At the DD-PBE0 on HSE06 geometries level, a Re interstitial defect (Re(i)) in Si-I (charge 0, spin 1/2, about D2 symmetry, nucleus: Si with 4 Si at 2.35 to 2.39 Å and 1 Re at 2.72 Å, 2.72 Å from the atom with the most spin, mean of 2 alike, the higher in isotropic coupling's size of 2 such) (remark: sensitive to the k-mesh; rough, as it's sensitive to the k-mesh; the isotropic part lacks core polarization) shows a ²⁹Si a_iso of 14.0 MHz and a b(²⁹Si) (A∥ = a + 2b) of -0.49 MHz.
According to PBEsol on HSE06 geometries, the C–vacancy complex (C(Si)–V(Si)) in 4H-SiC (4H polytype, charge -3, spin 1/2, on the hexagonal site of Si and the quasi-cubic site of Si, about Cs symmetry, nucleus: Si with 4 C at 1.86 to 1.92 Å, 1.88 Å from the atom with the most spin, mean of 2 alike) (remark: the isotropic part lacks core polarization) has a ²⁹Si a_iso of 28.3 MHz and a b(²⁹Si) (A∥ = a + 2b) of 0.77 MHz.